Simulation summary

With r2SCAN meta-GGA, we obtain for Sc4FeAu3 [P4/mmm] a reflectance at 450 nm of 34 %, a reflectance at 550 nm of 37 %, a reflectance at 633 nm of 51 % and a reflectance at 650 nm of 53 %.